Computed values

Within transition-state theory on PBEsol with r2SCAN+rVV10's prefactor, a single Re adatom on W(100) (remark: the same calculation in r2SCAN+rVV10 missed its lab check on barriers; the prefactor is assumed, and may be tenfold off) is found to have an exchange rate per path with a surface atom at 25 °C of 3e-19 s⁻¹, an exchange rate per path with a surface atom at 100 °C of 5.1e-13 s⁻¹, an exchange rate per path with a surface atom at 250 °C of 6.5e-06 s⁻¹ and an exchange rate per path with a surface atom at 400 °C of 0.056 s⁻¹.
Within transition-state theory on PBEsol with r2SCAN+rVV10's prefactor, a single Cr adatom on the Pt(100) surface (remark: the same calculation in r2SCAN+rVV10 missed its lab check on barriers; the prefactor is assumed, and may be tenfold off) is found to have an exchange rate per path with a surface atom at 25 °C of 71000 s⁻¹, an exchange rate per path with a surface atom at 100 °C of 2.6e+06 s⁻¹, an exchange rate per path with a surface atom at 250 °C of 1.5e+08 s⁻¹ and an exchange rate per path with a surface atom at 400 °C of 1.5e+09 s⁻¹.
Within transition-state theory on r2SCAN+rVV10, a single Au adatom on the Cu(110) surface (remark: this method missed its lab check on barriers; the prefactor is assumed, and may be tenfold off) is found to have an exchange rate per path with a surface atom at 25 °C of 1.3e+06 s⁻¹, an exchange rate per path with a surface atom at 100 °C of 2.1e+07 s⁻¹, an exchange rate per path with a surface atom at 250 °C of 5.2e+08 s⁻¹ and an exchange rate per path with a surface atom at 400 °C of 3.1e+09 s⁻¹.
Within transition-state theory on r2SCAN+rVV10 with PBEsol's prefactor, a single adatom of Co on Mo(110) with one quarter of its top-layer sites taken by Cr (remark: not checked against measurements; functionals disagree on its spin; the added element's arrangement is assumed; the prefactor is assumed, and may be tenfold off) is found to have an exchange rate per path with a surface atom at 25 °C of 5.7e-19 s⁻¹, an exchange rate per path with a surface atom at 100 °C of 8.1e-13 s⁻¹, an exchange rate per path with a surface atom at 250 °C of 8.3e-06 s⁻¹ and an exchange rate per path with a surface atom at 400 °C of 0.063 s⁻¹.
a single adatom of W on Ta(110) with one quarter of its top-layer sites taken by Mo was studied in transition-state theory on r2SCAN+rVV10 (remark: not checked against measurements; the added element's arrangement is assumed; the prefactor is assumed, and may be tenfold off), where its exchange rate per path with a surface atom at 25 °C equals 9.4e-21 s⁻¹, its exchange rate per path with a surface atom at 100 °C equals 3e-14 s⁻¹, its exchange rate per path with a surface atom at 250 °C equals 8e-07 s⁻¹ and its exchange rate per path with a surface atom at 400 °C equals 0.010 s⁻¹.
a single Sb adatom on the Rh(110) surface was studied in transition-state theory on RPBE with PBEsol's prefactor (remark: the same calculation in r2SCAN+rVV10 missed its lab check on barriers; the prefactor is assumed, and may be tenfold off), where its exchange rate per path with a surface atom at 25 °C equals 4.1e-05 s⁻¹, its exchange rate per path with a surface atom at 100 °C equals 0.090 s⁻¹, its exchange rate per path with a surface atom at 250 °C equals 570 s⁻¹ and its exchange rate per path with a surface atom at 400 °C equals 74000 s⁻¹.
a single W adatom on the Zr(0001) surface was studied in transition-state theory on RPBE with PBEsol's prefactor (remark: the same calculation in r2SCAN+rVV10 missed its lab check on barriers; the program warned about an electronic state; functionals disagree on its spin; the slab's magnetism may be an artefact; the prefactor is assumed, and may be tenfold off), where its exchange rate per path with a surface atom at 25 °C equals 11000 s⁻¹, its exchange rate per path with a surface atom at 100 °C equals 480000 s⁻¹, its exchange rate per path with a surface atom at 250 °C equals 3.7e+07 s⁻¹ and its exchange rate per path with a surface atom at 400 °C equals 4.1e+08 s⁻¹.